α-cristobalite SiO2(101) with 4.9 single silanols per nm², band of the O-H stretch of weakly hydrogen-bonded OH bonded to Hf (one mode per cell) at the reacting site before the step O-Hf(C5H5)(OH)2* + H2O → O-Hf(OH)3* + CpH (earlier: HfCp(NMe2)3 binds at O-H and loses NMe2 as HNMe2, then H2O replaces the grafted group's NMe2 with OH, releasing HNMe2 (twice)), 1.6 nm² cell
functional: rev-vdW-DF2
mean length of the stretching bonds: 0.979 Å